DFT results

When HfSn(BO3)2 (R-3) is calculated with DFT-r2SCAN, the shortest B–O bond length is 1.37 Å, the shortest Hf–O bond length is 2.08 Å and the shortest Sn–O bond length is 2.55 Å.

When tetragonal ScZr₂Cu₃ (P4/mmm) is calculated with DFT-r2SCAN, the shortest Sc–Cu bond length is 2.81 Å and the shortest Zr–Cu bond length is 2.82 Å.

We ran r²SCAN+rVV10 on monoclinic TeBrO₃F₅ (P2₁/c) and found that its shortest Br–O bond length is 1.60 Å, its shortest Te–F bond length is 1.84 Å and its shortest Te–O bond length is 1.89 Å.

We ran DFT-r2SCAN on orthorhombic CeThTiN₄ (Cmcm) and found that its shortest Ti–N bond length is 1.96 Å, its shortest Ce–N bond length is 2.15 Å and its shortest Th–N bond length is 2.32 Å.

When rhombohedral ordered HgSe₀.₈S₀.₂ (R3m) is calculated with r²SCAN+rVV10, the shortest Hg–S bond length is 2.55 Å and the shortest Hg–Se bond length is 2.65 Å.

When triclinic CoIrSe₆ (P1̄) is calculated with DFT-r2SCAN, the shortest Co–Se bond length is 2.34 Å and the shortest Ir–Se bond length is 2.47 Å.

We ran r²SCAN+rVV10 on monoclinic C₁₅H₁₆N₂O₅ (P2₁) and found that its shortest H–O bond length is 0.99 Å, its shortest H–N bond length is 1.03 Å, its shortest C–H bond length is 1.08 Å, its shortest O–N bond length is 1.23 Å, its shortest C–O bond length is 1.25 Å and its NN C–C separation is 1.38 Å.

When tetragonal CaMgAgGe₂ (I4̄m2) is calculated with DFT-r2SCAN, the NN Ge–Ge separation is 2.43 Å, the shortest Ag–Ge bond length is 2.69 Å, the shortest Mg–Ge bond length is 2.69 Å and the shortest Ca–Ge bond length is 3.27 Å.

When C14H15NO4 (C2/c) is calculated with r²SCAN+rVV10, the shortest H–N bond length is 1.03 Å, the shortest C–H bond length is 1.08 Å, the shortest H–O bond length is 1.21 Å, the shortest C–O bond length is 1.24 Å and the NN C–C separation is 1.39 Å.

When Cu8Ge (I4/mmm) is calculated with DFT-r2SCAN, the NN Cu–Cu separation is 2.51 Å and the shortest Cu–Ge bond length is 2.55 Å.

We ran DFT-r2SCAN on monoclinic Na₃GeS₃ (P2₁/c) and found that its shortest Ge–S bond length is 2.21 Å and its shortest Na–S bond length is 2.78 Å.

We ran DFT-r2SCAN on BaScAsH2 (Cmcm) and found that its shortest Sc–H bond length is 2.03 Å, its shortest Ba–H bond length is 2.64 Å and its shortest Sc–As bond length is 2.78 Å.

When monoclinic La₄Rh₂Cu (Cm) is calculated with DFT-r2SCAN, the shortest La–Rh bond length is 2.86 Å, the shortest Rh–Cu bond length is 2.93 Å and the shortest La–Cu bond length is 2.98 Å.

We ran DFT-r2SCAN on trigonal TaCr₃Al₂C₂ (P3m1) and found that its shortest Cr–C bond length is 1.99 Å, its shortest Ta–C bond length is 2.17 Å and its shortest Cr–Al bond length is 2.67 Å.

When monoclinic BiCmI₆ (C2) is calculated with r²SCAN+rVV10, the shortest Bi–I bond length is 3.08 Å and the nearest-neighbour distance d(Cm–I) is 3.08 Å.

When orthorhombic HfRuB₄ (Cmmm) is calculated with DFT-r2SCAN, the NN B–B separation is 1.68 Å, the shortest Ru–B bond length is 2.20 Å and the shortest Hf–B bond length is 2.54 Å.

We ran DFT-r2SCAN on La4CuGa12 (Im-3m) and found that its shortest Cu–Ga bond length is 2.70 Å, its NN Ga–Ga separation is 2.83 Å and its shortest La–Ga bond length is 3.15 Å.

When Hg3In4I4 (P-1) is calculated with r²SCAN+rVV10, the NN Hg–Hg separation is 3.07 Å, the shortest Hg–In bond length is 3.10 Å and the shortest In–I bond length is 3.16 Å.

We ran r²SCAN+rVV10 on orthorhombic InCrSe₃ (Pnma) and found that its shortest Cr–Se bond length is 2.55 Å and its shortest In–Se bond length is 2.57 Å.

When RbPb (I41/acd) is calculated with DFT-r2SCAN, the NN Pb–Pb separation is 3.11 Å and the shortest Rb–Pb bond length is 3.87 Å.

When monoclinic TlCdPS₄ (P2₁/m) is calculated with r²SCAN+rVV10, the shortest P–S bond length is 2.02 Å, the shortest Cd–S bond length is 2.60 Å and the shortest Tl–S bond length is 3.15 Å.

We ran DFT-r2SCAN on TaNb2Mo2 (Cmcm) and found that its shortest Nb–Mo bond length is 2.74 Å and its shortest Ta–Mo bond length is 2.75 Å.

When monoclinic TlBa₂OsO₆ (C2/m) is calculated with DFT-r2SCAN, the shortest Os–O bond length is 1.86 Å, the shortest Ba–O bond length is 2.63 Å and the shortest Tl–O bond length is 2.63 Å.

When rhombohedral ZnAl₃ (R3̄m) is calculated with DFT-r2SCAN, the shortest Zn–Al bond length is 2.77 Å and the NN Al–Al separation is 2.81 Å.